Computed values

At the DFT-PBEsol level, boron at the symmetric [$\bar{1}$11] tilt boundary Σ13 (431) of bcc tungsten (solute coverage of 0.98 nm⁻²) (remark: the same calculation in r2SCAN missed its lab check) shows a lowest segregation energy E$_{seg}$,min with respect to the most stable solute site in bulk W (negative if bound) of -3.23 eV.